Simulation summary

formula  symmetry  case  theory  remark  result
Ge$_{2}$SeTe  P2$_{1}$/m, no. 11  -  r2SCAN+rVV10  -  m$_{e}$* 0.24 m0
Al$_{2}$NP  P3m1, no. 156  (11$\bar{2}$0)-oriented surface, 7.0 Å film  PBE+D3(BJ)  doubtful: it includes the strain energy of another functional's geometry  γ$_{surf}$ 0.68 J/m2
AgAl3  P-6m2  (11-20) surface, 7.2 Å film  EAM (force field)  -  γ$_{surf}$ 1.08 J/m2
ZrHf$_{3}$N$_{4}$  Imm2, no. 44  (100)-oriented surface, 7.9 Å film  GGA-PBE  -  N(E) within ~0.2 eV of E$_{F}$ 0.574 states/eV per atom